DFT results

Q: What does r²SCAN on HSE06 geometries give for C on the O site in monoclinic zirconium(IV) oxide (charge +2, spin 1, on the O site with 3 Zr at a mean 2.09 Å, about C1 symmetry, nucleus: Zr with 6 O at 2.03 to 2.19 Å and 1 C at 2.40 Å, 2.4 Å from the atom with the most spin) (remark: this charge is never the stable one; the ground state is unsure)?
A: The ⁹¹Zr quadrupole coupling constant CQ is 38.6 MHz and the spin density integrated over the atom's Voronoi cell is 0.084 electrons.